## MgGeSbAs (P1)
OFR2 results
remark: doubtful: it includes the strain energy of another functional's geometry
energy relative to the I212121 order: 53.29 meV/atom

## TiSSe (No. 9)
DFT-PBEsol results
energy relative to the I212121 order: -0.690 meV/atom